Calculations on MoCl5 adsorbed on AlN(0001) with 3/4 ML NH₂ and 1/4 ML NH₃ on the top-layer Al atoms (cell footprint 1.00 nm²) with r2SCAN+rVV10 (remark: includes a surface proton's move; the polar slab has an unscreened field) yield a nearest-neighbor distance from the molecule's Mo to surface N of 1.83 Å, a nearest-neighbor distance from the molecule's Cl to surface H of 1.93 Å, a percentage elongation of the most stretched Mo-Cl bond of the adsorbate of 9 % and a q_Bader of the adsorbed molecule of -0.87 e.